Simulation summary

Within r2SCAN+rVV10, GaAlSe3 (Cc) is found to have a linear pressure coefficient of E$_{g}$ of 21.2 meV/GPa, a calculated band-gap deformation potential dE_g/d ln V of -0.81 eV, a calculated hydrostatic deformation potential of the lowest direct gap (dE/d ln V) of -2.18 eV and a K of 38.1 GPa.
Within r²SCAN, Cr1 Pt6 Zr1 (P4/mmm, no. 123) is found to have a magnitude of the Cr spin magnetic moment with spin-orbit coupling of 3.36 Bohr magnetons.
Ag2 Ge4 La3 Rh2 (Immm, no. 71) was studied in r²SCAN, where its mass per unit volume equals 7.91 g/cc.
Within HSE, Ba2 Cu2 O13 P2 Te2 (C2/c, no. 15) is found to have a calculated band gap E$_{g}$ of 3.81 eV.